Crystal & Space group & Functional & Formation energy from the elements [eV/atom] \\
\hline
K₂NaTcO₄ & I-4, #82 & r2SCAN & -1.7 \\